Computed values

[r2SCAN+U] TiGeMoO6 [P-31c]: V/N = 10 Å³ per atom
[r2SCAN+rVV10] Tl3PaU3Te8 [R-3m]: ⟨V_Bader⟩(Tl) = 32.5 Å^3, ⟨V_Bader⟩(Pa) = 23.6 Å^3, ⟨V_Bader⟩(U) = 24.2 Å^3, ⟨V_Bader⟩(Te) = 44.5 Å^3